Calculated properties

tetragonal W4AlGe (I422)
functional: r²SCAN
remark: without LO-TO splitting
highest zone-center phonon frequency: 475 cm-1

monoclinic Al3Ga2Sb2As3 (Cm), +1% biaxial strain in the (001) plane
functional: HSE
calculated smallest direct gap: 1.680 eV
energy relative to the unstrained cell: 1.946 meV/atom
mean in-plane stress, positive in tension: 1.222 GPa

cubic RbKNaSb (F-43m)
functional: GGA-PBEsol
bulk modulus: 17 GPa

triclinic Nb3Mo2WRu3Ni3 (P-1)
functional: r²SCAN
volume: 14.3 Å³/atom

monoclinic ScMo5 (C2/m), +1.5% biaxial strain in the (001) plane
functional: r²SCAN
remark: without LO-TO splitting
highest zone-center phonon frequency: 287 cm-1

AgSbS2 (Pnma)
functional: rVV10
mean electron effective mass: 0.34 m_e

orthorhombic Pb2CdSeTe2 (Imm2)
functional: HSE
formation energy: -0.47 eV/atom

orthorhombic In4PAsSb2 (Pmm2), +0.5% biaxial strain in the (001) plane
functional: r²SCAN
lattice constant a: 4.470 Å
lattice constant b: 4.470 Å
lattice constant c: 12.45 Å
density: 5.398 g/cm³
mean distance to the nearest neighbour: 2.703 Å
shortest distance from As to its first shell of neighbours: 2.672 Å